First-principles data

r2SCAN+SOC gives a neutral Hf-on-Cu antisite in Hf2Pd2Cu2InGa (space group P-4m2) (32-atom cell, from the pure elements) (remark: doubtful: it includes the strain energy of another functional's geometry) a defect formation energy of 1.13 eV.